First-principles data

## Cu<sub>3</sub>VTeS<sub>3</sub> (space group R3m)
HSE06 + SOC results
Seebeck coefficient along a at zero doping and T = 900 K: 664 μV/K
intrinsic Seebeck coefficient along the c axis at 900 K: 587 μV/K

## SrMg<sub>2</sub>N<sub>2</sub>(10-11)/SiO<sub>2</sub>(110) (I-42d) stack
r²SCAN+rVV10 results
work of interfacial separation: 1.31 J/m^2
interfacial dipole shift: -2.27 eV